{"compound": "barium stannate (100)/Rb2HgO2 (001)", "method": "r2SCAN+rVV10 with HSE06 band edges", "valence band offset E_v(BaSnO3) − E_v(Rb2HgO2) [eV]": 0.834, "conduction band offset E_c(BaSnO3) − E_c(Rb2HgO2) [eV]": 0.0249}
{"compound": "cadmium chloride (0001) deposited on RbPrSe2 (0001)", "method": "r2SCAN+rVV10", "work of separation per unit area [J m-2]": 0.160, "shortest distance across the interface [Å]": 3.24, "interface dipole Δ [eV]": 1.75}
{"compound": "P63/mmc NbSe2(0001) on P4/nmm Ta2Se(001)", "method": "r2SCAN+rVV10", "work of separation per unit area [J m-2]": 0.556, "shortest distance across the interface [Å]": 3.27, "contact potential V_c [eV]": 2.03}
{"compound": "Pd3Te2 (010) deposited on magnesium iodide (01-11)", "method": "r2SCAN+rVV10", "shortest distance across the interface [Å]": 2.73, "interface dipole Δ [eV]": 0.145}
{"compound": "Fm-3m Co2MnGe(110) on Pm-3m SrTiO3(110)", "method": "r2SCAN+rVV10", "remark": "this method failed a lab check: work of separation", "work of separation per unit area [J m-2]": 1.34}
{"compound": "lithium chloride (100) deposited on nickel oxide (100)", "method": "r2SCAN+rVV10", "work of separation per unit area [J m-2]": 0.476, "shortest distance across the interface [Å]": 2.02, "interface dipole Δ [eV]": -0.148}
{"compound": "CaIr2P2 (10-10) deposited on silver thiophosphate (100)", "method": "r2SCAN+rVV10", "work of separation per unit area [J m-2]": 1.60, "shortest distance across the interface [Å]": 2.47, "interface dipole Δ [eV]": -0.843}
{"compound": "zinc fluoride (100) deposited on beryllium oxide (11-20)", "method": "r2SCAN+rVV10", "work of separation per unit area [J m-2]": 1.29, "shortest distance across the interface [Å]": 1.59, "interface dipole Δ [eV]": -0.114}
{"compound": "strontium hafnate (010) deposited on hexagonal copper aluminum oxide (10-10)", "method": "r2SCAN+rVV10", "work of separation per unit area [J m-2]": 1.08, "shortest distance across the interface [Å]": 1.92, "interface dipole Δ [eV]": -0.656}
{"compound": "Rh2Si on GaP(110)", "method": "r2SCAN with HSE06 band edges", "remark": "this method failed a lab check: a barrier's change between two contacts on one III–V crystal; this method failed a lab check: a barrier's change between two nitrides or other such compounds on Si or Ge", "n-type barrier height [eV]": 1.17, "p-type barrier height [eV]": 1.07}
{"compound": "dimolybdenum carbide on top of InGaAs2 (110)", "method": "r2SCAN with HSE06 band edges", "remark": "this method failed a lab check: a barrier's change between two contacts on one III–V crystal; this method failed a lab check: a barrier's change between two nitrides or other such compounds on Si or Ge", "n-type barrier height [eV]": -0.240, "p-type barrier height [eV]": 0.759}
{"compound": "calcium (100) deposited on hafnium tritelluride (001)", "method": "r2SCAN+rVV10", "work of separation per unit area [J m-2]": 1.67, "shortest distance across the interface [Å]": 3.11, "contact potential V_c [eV]": -2.08}